First-principles data

| formula | space group | case | functional | remark | result |
|---|---|---|---|---|---|
| Fe1 Ge4 S2 Te3 | #8 | - | DFT (PBEsol) | - | theoretical band gap 0.00 eV |
| La3Cu4Si4 | I-43m | - | SevenNet-l3i5 (machine-learned potential) | - | lowest Γ-point phonon frequency excluding acoustic modes (imaginary reported as negative) 61.07 cm-1 |
| Mo2 Ta1 | #227 | - | DFT (PBEsol) | - | V/N 16.6 Å3/atom |
| Al5 Cu6 Ti1 | #65 | - | HSE06 hybrid DFT | - | electronic DOS in a window of about ±0.4 eV centered on the Fermi energy 0.347 states/eV per atom |
| Bi3 In1 S2 Te4 | #160 | - | r²SCAN+D3(BJ) | - | E_form -0.37 eV per atom |
| Cs4 Cu1 K1 O2 Se1 | #123 | - | DFT (PBEsol) | - | elastic modulus C33 51.16 GPa; elastic modulus C44 4.86 GPa; polycrystalline Poisson's ratio ν (Hill average) 0.338; longitudinal wave velocity of the polycrystalline aggregate 2.832 km/s; isotropic aggregate VS 1.402 km/s; Debye temperature from elastic constants 145.4 K |
| Co2 Ta1 | #227 | in the PuCo₂ lattice | PBEsol+SOC | - | electronic DOS in a window of about ±0.2 eV centered on the Fermi energy 1.547 states/eV per atom; largest on-site spin moment 0.486 μB; maximum absolute site-resolved orbital moment m_orb 0.041 μB |
| Ca1 Co1 Sb2 | #129 | under 4 GPa | DFT (PBEsol) | - | net magnetic moment μ 0.14 μ_B/atom |
| C5 Cr1 Mo2 W2 | #8 | - | mBEEF | - | theoretical band gap 0.00 eV |
| Au2CuSb | P4/mmm | - | MS0 | - | E_form 0.05 eV per atom |
| F30 O6 S7 | #148 | - | DD-r²SCANH | - | theoretical band gap 8.66 eV |
| Pu₂O₃ (diplutonium trioxide) | #164 | +1.2% uniaxial strain parallel to [112̄0] | r2SCAN meta-GGA | - | net magnetic moment μ 2.00 μ_B/atom |
| Al1 As2 Ga5 P4 | #8 | - | DFT-LDA | doubtful | me* 0.14 m_0 |
| Ca3 Ga3 O14 Sb1 Si2 | #150 | +1.5% (0001) biaxial strain | r2SCAN meta-GGA | - | V/N 12.6 Å3/atom |
| C₄H₈CuN₂O₄ | #14 | under 6 GPa | PBEsol+D3(BJ) | - | largest on-site spin moment 0.559 μB |
| C18H10S4 | P-1 | - | HSE06+D3 | - | V/N 12.6 Å3/atom |